CuBi3 (R-3m) | r2SCAN+rVV10 | shear modulus 20 GPa | Young's modulus 55 GPa
Cu2ZnSiTe2Se2 (C2) | r2SCAN+rVV10 | density 5.62 g/cm³ | energy above competing phases 35 meV/atom | cohesive energy 3.47 eV/atom
InGa4Sb5 (R3m) | HSE06 | calculated least direct gap 0.44 eV | calculated band gap with spin-orbit coupling 0.18 eV
U3Fe4Ge4 (Immm), (0 1 1) slab | r2SCAN | work function 3.53 eV
Chevrel-phase TlMo6Se8, (10-11) slab | r2SCAN | adsorption energy of whole CO2 in r2SCAN -0.35 eV
Hg2ZnTe3 (Cc) | r2SCAN+rVV10 | magnetic moment 0.00 μB/atom
VOs (Pm-3m) | r2SCAN | magnetic moment 0.37 μB/atom
In2GeSe (I41/amd) | r2SCAN+rVV10 | magnetic moment 0.00 μB/atom
Cu3ScO6 (Cmmm) | r2SCAN | formation energy -1.38 eV/atom
Cu2VO3(PO4) (Cm), (010) surface | r2SCAN+U+rVV10 | surface energy 0.89 J/m2
Ba3Ga4O9 (P-1) | DD-r2SCANH with spin-orbit coupling | excess of the least direct gap over the band gap by DD-r2SCANH 0.06 eV
MnFe53 (R32) | r2SCAN (remark: the magnetic order is undecided) | largest atomic moment 3.74 μB | magnetisation 2.65 T | size of the spin polarisation at Fermi level 65 % | lead of parallel spins over the best other order 2 meV per magnetic atom